formula; space group; system; method; μ(Co) [Bohr magnetons]
Cu; Fm-3m, No. 225; Co solute atom at the (111) surface, Co adsorbed against a close-packed step (type B, triangular microfacet), adatom spacing 7.6 Å along the step, unreconstructed vicinal (332) with 11.7 Å terraces; DFT (PBEsol); 1.8